Within r²SCAN+rVV10, one He atom in a-SiCN:H (39 at.% H, Si36N22C28H54) (at the limiting aperture of a single model cell, centered 1.88 Å from the closest atom of the undeformed glass, with a nearest contact of 2.17 Å from diffusant He to network H) (remark: the glass is a bond-switching model) is found to have a length of the hop over the barrier of 5.2 Å, a largest net move of an atom of the glass in the hop over the barrier of 0.3 Å, a barrier of that single hop from its shallower side (at coarser settings) of 0.09 eV and a barrier of that single hop from its deeper side (at coarser settings) of 0.12 eV.
gaseous Mn(MeCp)(CO)3 (name: tricarbonyl(methylcyclopentadienyl)manganese) was studied in PBE0-D3(BJ)//ωB97X-D3(BJ) (remark: the double hybrid and the other functionals disagree), where its adiabatic ionization energy equals 7.49 eV.